Simulation summary

r²SCAN+rVV10 run on OH-terminated α-cristobalite SiO2(101) with 4.9 single Si-OH groups per nm², loss peak (mostly the O-H stretch of hydrogen-bonded OH bonded to Si; the higher in wavenumber of 2 such) in the infrared difference spectrum (after less before, reacting groups only, field normal to the surface, 20 cm-1 line width) of the step Zr-O-H* + HfCl4 → Zr-O-HfCl3* + HCl (earlier: ZrCl4 binds at O-H and loses Cl as HCl, then H2O replaces the grafted group's Cl with OH, releasing HCl (three times)), 1.6 nm² cell (remark: such values missed their lab check in r2SCAN+rVV10; the product may have lower forms) finished: harmonic frequency = 3370 cm-1